Computed values

HSE06 predicts that CeInOS2 (space group P4/nmm) has a calculated bandgap of 0.00 eV.
HSE06 gives K<sub>2</sub>AuAsS<sub>4</sub> (space group P2<sub>1</sub>/m) a calculated bandgap of 1.78 eV.
HSE06 predicts that AgAuHF6 (space group P1) has a calculated bandgap of 2.60 eV.
HSE06 predicts that C<sub>16</sub>H<sub>12</sub>ClFN<sub>2</sub> (space group P-1) has a calculated bandgap of 2.66 eV.
HSE06 gives NaAs<sub>4</sub>O<sub>6</sub>Br (space group Pnma) a calculated bandgap of 4.32 eV.
HSE06 gives ordered Hf<sub>0.5</sub>Ti<sub>0.5</sub>I<sub>3</sub> (space group C2/m) a calculated bandgap of 1.70 eV.
r2SCAN predicts that Rb2PbSi2O7 (space group C2/c) has a calculated bandgap of 2.64 eV.
HSE06 gives Ba<sub>3</sub>Ta<sub>4</sub>MoO<sub>15</sub> (space group P4/mbm) a calculated bandgap of 0.00 eV.
HSE06 predicts that Sr<sub>11</sub>InSb<sub>9</sub> (space group Iba2) has a calculated bandgap of 1.40 eV.
r2SCAN+U predicts that WO(PO<sub>4</sub>) (space group C2/c) has a calculated bandgap of 1.11 eV.
HSE06 gives RbNTeO<sub>3</sub>F<sub>4</sub> (space group P-1) a calculated bandgap of 5.43 eV.
GW (G₀W₀@r2SCAN) predicts that KYO<sub>2</sub> (space group R-3m) has a calculated bandgap of 6.51 eV.